Calculated properties

At the DFT (PBEsol) level, AuAgBeSiS<sub>4</sub> (No. 82) (remark: doubtful) shows a hole effective mass (harmonic mean over directions) of 0.902 mₑ.
According to r2SCAN+D3(BJ), Zr<sub>2</sub>HfS<sub>2</sub>Se<sub>4</sub> (No. 156) (+1.5% biaxial strain in the (0001) plane) has a strain energy E<sub>s</sub> of 5.049 meV atom⁻¹ and an average in-plane normal stress (+ tensile, − compressive) of 2.147 GPa.
At the SevenNet-0 (machine-learned potential) level, LiCsS<sub>2</sub> (No. 44) shows an isotropic shear modulus μ (Hill approximation) of 2.95 GPa, a VRH Young's modulus of 8.10 GPa, a Voigt-Reuss-Hill Poisson ratio ν<sub>VRH</sub> of 0.372, a longitudinal wave speed c<sub>L</sub> in a polycrystal of 2.559 km s⁻¹, a polycrystalline shear wave velocity of 1.156 km s⁻¹ and a Debye temperature from elastic wave velocities of 115.1 K.
At the PET-OMat-S (machine-learned potential) level, HgMnSeTe (No. 156) (remark: not the ground state) shows a C<sub>44</sub> of 10.80 GPa, a Voigt-Reuss-Hill Poisson ratio ν<sub>VRH</sub> of 0.359, a longitudinal wave speed c<sub>L</sub> in a polycrystal of 2.964 km s⁻¹, a polycrystalline shear wave velocity of 1.392 km s⁻¹ and a Debye temperature from elastic wave velocities of 148.4 K.
At the DD-r2SCANH level, double perovskite TaLa<sub>2</sub>LiO<sub>6</sub> shows a calculated bandgap energy of 6.52 eV.
According to r2SCAN meta-GGA, Ta<sub>2</sub>PbO<sub>6</sub> (No. 12) has an average high-frequency dielectric constant of 4.446 and a static refractive index n(0) averaged over directions of 2.109.
At the DFT (PBEsol) level, Hf<sub>2</sub>SiP<sub>3</sub> (No. 115) (remark: doubtful) shows a basal-plane ρ<sub>e</sub>-ph at 300 K of 17.42 μΩ·cm, an e-ph resistivity at 300 K (I ∥ c) of 116.7 μΩ·cm, a λ<sub>e</sub>-ph of 0.484 and an electron MFP at 300 K of 9.490 nm.
At the DFT (PBEsol) level, Cs2HfF6 (Fm-3m) shows an isotropic shear modulus μ (Hill approximation) of 5.24 GPa, a VRH Young's modulus of 14.02 GPa, a C<sub>11</sub> of 21.69 GPa, a C<sub>12</sub> of 10.58 GPa and a C<sub>44</sub> of 5.05 GPa.